Within hybrid DFT (HSE06), SnGeBi4Se8 (space group R3m) is found to have a calculated band gap of 0.76 eV.
Within OFR2, PtCdBa (space group P4/nmm) (+2.4% (001) biaxial strain, out-of-plane dimension fixed) is found to have a calculated band gap of 0.00 eV.
Within HSE06+D3, GaAl2Te3 (space group C2/m) is found to have a calculated band gap of 2.04 eV.
NiSrO2 (space group P4/mmm) was studied in hybrid DFT (HSE06) (remark: doubtful), where its calculated band gap equals 1.62 eV.